Ga3Sb2 (space group P-3m1) | SCAN | mean atomic volume 24.7 Å³ per atom
chalcopyrite BCuSe2, biaxially strained by -3% in the (100) plane | TASK | computed minimum vertical band gap 1.901 eV
Mg2Ru2P (space group P4/mbm) | GGA-PBEsol | frequency of the lowest Γ-point optical mode (negative values denote imaginary frequencies) 95.21 cm^-1
Cu2SSe3SiZn (space group Cm) | r²SCAN-L | electron effective mass m* 0.14 m_e